First-principles data

When the molybdenum complex Mo(cyclo-CCHCHCHCH)(CO)₂(NO) adsorbed on the (110) face of Mo is calculated with rev-vdW-DF2 (remark: this method missed its lab check; a ligand is bound by another atom than usual; some starts fell apart, so it may be short-lived), the formation energy with Mo(s), CH₄(g), H₂O(g), NH₃(g) and H₂(g) as reference species is 6.10 eV.

We ran transition-state theory on rev-vdW-DF2//r2SCAN+rVV10 on the reaction Mo(CO)6 → MoC6O6(NH2)* (in which the surface's Si-N bond parts, with what it took from the surface in brackets) at a full inhibitor layer of pivalic acid (bound by tBuCOOH + NH2* → C5H9O2* + NH3; 3.4 per nm²), less one molecule per cell, on a-Si₃N₄ slab terminated by NH₂ (4.3 nm⁻²) and NH (4.3 nm⁻²) (at a gas pressure of 10 Pa, in a 1.16 nm² simulation cell) (remark: not checked against measurements; its edge-sharing tetrahedra may be unusually reactive; one patch of a glass that a learned potential made; the slab has a lower form; with estimated vibrations) and found that its log10 of the forward rate constant from the adsorbed state (s⁻¹) at 250 °C is -11.2.